Simulation summary

## iron boride (Fe3B) [I-42m, no. 121]
DFT (PBEsol) results
lattice constant a: 8.429 Å
lattice constant c: 4.144 Å
density: 8.046 g/cm³
mean distance to the nearest neighbour: 2.110 Å
shortest distance from Fe to its first shell of neighbours: 2.093 Å
longest distance from Fe to its first shell of neighbours: 2.749 Å
observed: Fe3B (tetragonal, I-4): density = 7.3 g/cm³

## Ti2MoGe2 [P4/mbm]
r2SCAN meta-GGA results
lattice constant a: 6.638 Å
lattice constant c: 3.532 Å
density: 7.191 g/cm³
mean distance to the nearest neighbour: 2.536 Å

## intermetallic Fe7Ir [P4/mmm, no. 123]
DFT (PBEsol) results
lattice constant a: 4.030 Å
lattice constant c: 5.702 Å
density: 10.46 g/cm³
mean distance to the nearest neighbour: 2.455 Å

## intermetallic Hf4Co2NiPd [Pmm2, no. 25]
r2SCAN meta-GGA results
lattice constant a: 3.213 Å
lattice constant b: 4.147 Å
lattice constant c: 19.59 Å
density: 12.69 g/cm³
mean distance to the nearest neighbour: 2.623 Å